First-principles data

When wurtzite AlN co-doped with Mg (25% of cation sites) and Ta (12.5% of cation sites) ((0001) film, ε_xx = ε_yy = +3%, single SQS cell (Al₃₀Mg₁₂Ta₆N₄₈), single ferroelectric domain) is calculated with LDA (remark: not checked against measurements), the e31 piezoelectric coefficient is -0.60 C/m2, the e15 piezoelectric coefficient is -0.11 C/m2 and the e31,f piezoelectric coefficient of a substrate-clamped film is -6.41 C/m2.

When wurtzite GaN doped with 16.7% B on the cation sites (no applied stress, one SQS realization with cell contents Ga₄₀B₈N₄₈, uniformly poled (one domain)) is calculated with r2SCAN+rVV10 (remark: not checked against measurements), the e31 piezoelectric coefficient is -0.41 C/m2, the e15 piezoelectric coefficient is -0.22 C/m2 and the e31,f piezoelectric coefficient of a substrate-clamped film is -0.40 C/m2.

We ran LDA on aluminum-doped ZrO₂ in the polar Pca2_1 phase, Al on 6.25% of cation sites with compensating V_O on 1.56% of O sites (biaxially strained (+2%) (111) film, one Zr₃₀Al₂O₆₃ special quasi-random supercell, monodomain state, direction 1 the long axis and direction 3 the polar axis, with P measured from fluorite) (remark: not checked against measurements) and found that its e31 piezoelectric coefficient is -1.43 C/m2, its e32 piezoelectric coefficient is -2.13 C/m2, its e15 piezoelectric coefficient is -0.22 C/m2 and its e24 piezoelectric coefficient is 1.08 C/m2.

When polar orthorhombic (Pca21) ZrO2 with Gd on 12.5% of the cation sites and compensating vacancies on 3.12% of the O sites ((111) film at 0% biaxial strain, one quasi-random Zr28Gd4O62 cell, single domain, axis 1 the long one and 3 along the polarization as counted from fluorite) is calculated with r2SCAN+rVV10 (remark: not checked against measurements; a more distorted form of the stress-free polar phase is lower), the e31 piezoelectric coefficient is -0.14 C/m2, the e32 piezoelectric coefficient is -1.12 C/m2, the e15 piezoelectric coefficient is 0.04 C/m2 and the e24 piezoelectric coefficient is 0.85 C/m2.

When scandium-doped Hf₀.₅Zr₀.₅O₂ in the polar Pca2_1 phase, Sc on 12.5% of cation sites with compensating V_O on 3.12% of O sites (biaxially strained (0%) (111) film, one Hf₁₄Zr₁₄Sc₄O₆₂ special quasi-random supercell, monodomain state, direction 1 the long axis and direction 3 the polar axis, with P measured from fluorite) is calculated with LDA (remark: not checked against measurements; the polar phase is strongly distorted), the e31 piezoelectric coefficient is 0.95 C/m2, the e32 piezoelectric coefficient is -0.96 C/m2, the e15 piezoelectric coefficient is 0.35 C/m2 and the e24 piezoelectric coefficient is 1.05 C/m2.

We ran r²SCAN on polar orthorhombic (Pca21) HfO2 with La on 12.5% of the cation sites and compensating vacancies on 3.12% of the O sites, with the dopants clustered on neighbouring sites (stress-free, Hf28La4O62 cell, single domain, axis 1 the long one and 3 along the polarization as counted from fluorite) (remark: not checked against measurements; the polar phase is strongly distorted) and found that its e31 piezoelectric coefficient is -0.81 C/m2, its e32 piezoelectric coefficient is -1.03 C/m2, its e15 piezoelectric coefficient is 0.29 C/m2 and its e24 piezoelectric coefficient is 1.24 C/m2.

When yttrium-doped HfO₂ in the polar Pca2_1 phase, Y on 12.5% of cation sites with compensating V_O on 3.12% of O sites (biaxially strained (+2%) (111) film, one Hf₂₈Y₄O₆₂ special quasi-random supercell, monodomain state, direction 1 the long axis and direction 3 the polar axis, with P measured from fluorite) is calculated with LDA (remark: not checked against measurements; the polar phase is strongly distorted), the e31 piezoelectric coefficient is -0.41 C/m2, the e32 piezoelectric coefficient is -1.08 C/m2, the e15 piezoelectric coefficient is 0.18 C/m2 and the e24 piezoelectric coefficient is 0.97 C/m2.

We ran LDA on Hf₀.₅Zr₀.₅O₂ (Pca2₁) (biaxially strained (-3%) (001) film, one Hf₁₆Zr₁₆O₆₄ special quasi-random supercell, monodomain state, direction 1 the long axis and direction 3 the polar axis, with P measured from fluorite) (remark: not checked against measurements) and found that its e31 piezoelectric coefficient is -0.53 C/m2, its e32 piezoelectric coefficient is -1.76 C/m2, its e15 piezoelectric coefficient is 0.06 C/m2 and its e24 piezoelectric coefficient is 0.94 C/m2.